First-principles data

- RaZrS3 in #62: DFT (r2SCAN) electronic permittivity by r2SCAN 8.39
- Ba2AgP in #166: DFT (r2SCAN) electronic permittivity by r2SCAN 9.08
- HgGeSiO5 in #15: DFT (r2SCAN) electronic permittivity by r2SCAN 3.87
- betaII-Li3VO4: DFT (r2SCAN) electronic permittivity by r2SCAN 3.06
- Pb2BeSi2O7 in #136: DFT (r2SCAN) electronic permittivity by r2SCAN 3.88
- Li2MgSe2 in #137: DFT (r2SCAN) electronic permittivity by r2SCAN 4.19
- Si2As2H7 in P-1: DFT (r2SCAN) electronic permittivity by r2SCAN 3.40
- Nb3MoTe6OF23 in #1: DFT (r2SCAN) electronic permittivity by r2SCAN 3.30